Calculated properties

We ran r2SCAN + one-dimensional multiphonon theory with HSE06 coupling on Re(Si) in alpha-quartz SiO2 (net spin 2 μB at charge +1 and 1 μB at charge 0) (remark: from an extrapolated curve; other routes probably dominate; such values missed their lab check badly, and real capture can be far faster) and found that its electron capture cross-section σ_n at room temperature via direct multiphonon emission, defect charge q = +1 before capture is 2.7e-19 cm².
When acetic acid adsorbed on Si0.5Ge0.5(100)-(2×1), with one Cl on each dimer atom (coverage 0.82 per nm², intact) is calculated with r2SCAN+rVV10 (remark: one random arrangement of the alloy), the q_ads (Bader, net) is -0.01 e and the adsorption-induced vacuum level shift is -0.52 eV.
When polar orthorhombic (Pca21) HfO2 with Ta on 12.5% of the cation sites and N on 6.25% of the anion sites (stress-free, one quasi-random Hf28Ta4O60N4 cell, uniform polarization reversal with the polar and spacer layers swapping roles) is calculated with PBEsol (remark: the same calculation in r2SCAN+rVV10 missed its lab check; real films switch at far lower fields), the intrinsic coercive field from max. dE/dP along the path, forward switching is 15.1 MV/cm and the intrinsic switching field from the maximum slope of the energy path, backward is 10.9 MV/cm.
We ran transition-state theory on optB88-vdW//r2SCAN+rVV10 on the reaction OH* + aniline → NHPh* + H2O on 4H-SiC(0001) surface with one OH group bonded to each topmost Si (0.98 nm² cell, gas at 10 Pa) (remark: r2SCAN+rVV10 missed its lab check on sticking probabilities; a higher saddle may lie on the way; an unconfirmed saddle; on the hexagonally stacked one of this polytype's two terraces; with estimated vibrations) and found that its Arrhenius activation energy for reaction from the adsorbed state (250 °C) is 3.43 eV, its log10 of the surface reaction rate constant relative to the adsorbed state, k in s⁻¹, T = 250 °C is -20.3, its log10 of the reverse rate constant in s⁻¹ at 250 °C is -6.5 and its log10 of the reaction probability per surface collision at 250 °C is -31.2.
When the reaction Al(C2H5)3Cl* → Al(C2H5)3* + Cl* on Al-terminated Al3Ta(110) is calculated with rev-vdW-DF2 (remark: this method puts whole depositions too far uphill), the ΔE of reaction with adsorbates at infinite separation is -0.29 eV.
We ran rev-vdW-DF2 on the ruthenium (0001) surface with adsorbed SiH3 (1.02 nm² cell) (remark: at best metastable in rev-vdW-DF2) and found that its average formation energy per adsorbate at a coverage of 2.0 nm⁻², relative to gas-phase SiH4 and H2 is -2.59 eV, its average formation energy per adsorbate at a coverage of 2.9 nm⁻², relative to gas-phase SiH4 and H2 is -2.50 eV, its average formation energy per adsorbate at a coverage of 3.9 nm⁻², relative to gas-phase SiH4 and H2 is -2.47 eV and its average formation energy per adsorbate at a coverage of 4.9 nm⁻², relative to gas-phase SiH4 and H2 is -2.40 eV.
When the reaction Ta(NMe2)5 → Ta(NMe2)4* + NMe2* (Ta(NMe2)5 = pentakis(dimethylamido)tantalum) on bare Co(0001) (0.84 nm² cell, gas at 10 Pa) is calculated with transition-state theory on rev-vdW-DF2//r2SCAN+rVV10 (remark: this method missed its lab check on sticking probabilities; crowded by its periodic images; with estimated vibrations), the log10 of the surface reaction rate constant relative to the adsorbed state, k in s⁻¹, T = 250 °C is 0.9.
We ran r2SCAN+rVV10 on rocksalt-structured MgO ((001) film clamped to the lattice of NbN, space group I4/mmm, pseudocubic axes a ≤ b) (remark: this method missed its lab check; r2SCAN+rVV10 missed a lab check of how strain shifts anatase's soft mode) and found that its soft-mode wavenumber along a is 246 cm^-1, its frequency of the soft mode polarized along b is 246 cm^-1, its frequency of the soft mode polarized along c is 518 cm^-1, its relative weight of the soft mode in the phonon part of the permittivity (E ∥ a) is 1, its soft-mode dielectric strength normalised to the sum over all polar phonons (E ∥ b) is 1 and its proportion of the ionic dielectric response along c arising from the soft phonon is 1.